{"compound": "amorphous InGaZnO₄ with 6.9 OH/nm²", "system": "loss peak (mostly the O-H stretch of weakly hydrogen-bonded OH bonded to Ga) in the infrared difference spectrum (after less before, reacting groups only, field normal to the surface, 20 cm-1 line width) of the step O-H* + SiMe3(NMe2) → O-SiMe3* + HNMe2, 1.2 nm² cell", "method": "r²SCAN+rVV10", "remark": "not checked against measurements; one small patch, and a learned potential made the glass; the product may have lower forms", "infrared intensity lost (per cell, as that of one line of the same height) [km/mol]": 1.0}
{"compound": "low-cristobalite SiO₂(101) (single-silanol coverage: 4.9 nm⁻²)", "system": "loss peak (mostly the antisymmetric C-H stretch of CH3 bonded to N; the lower in wavenumber of 2 such) in the infrared difference spectrum (after less before, reacting groups only, field normal to the surface, 20 cm-1 line width) of the step O-Hf(NEtMe)(OH)2* + H2O → O-Hf(OH)3* + HNEtMe (earlier: Hf(NEtMe)4 binds at O-H and loses NEtMe as HNEtMe, then H2O replaces the grafted group's NEtMe with OH, releasing HNEtMe (twice)), 1.6 nm² cell", "method": "r²SCAN+rVV10", "remark": "not checked against measurements; the product may have lower forms", "infrared intensity lost (per cell, as that of one line of the same height) [km/mol]": 14}
{"compound": "clean (110) surface of molybdenum", "system": "loss peak (mostly the umbrella of CH3 bonded to Mo and Si) in the infrared difference spectrum (after less before, reacting groups only, field normal to the surface, 20 cm-1 line width) of the step Cl* + SiMe3* → SiMe3Cl (earlier: SiMe3Cl dissociates at its bond to Cl), 1.1 nm² cell", "method": "r²SCAN+rVV10", "remark": "not checked against measurements; the product may have lower forms", "infrared intensity lost (per cell, as that of one line of the same height) [km/mol]": 1.9}
{"compound": "clean (0001) surface of ruthenium", "system": "loss peak (mostly the symmetric C-H stretch of CH3 bonded to O) in the infrared difference spectrum (after less before, reacting groups only, field normal to the surface, 20 cm-1 line width) of the step OMe* + H* → MeOH (earlier: MeOH dissociates at a bond to H), 1.0 nm² cell", "method": "r²SCAN+rVV10", "remark": "not checked against measurements; the product may have lower forms", "infrared intensity lost (per cell, as that of one line of the same height) [km/mol]": 23}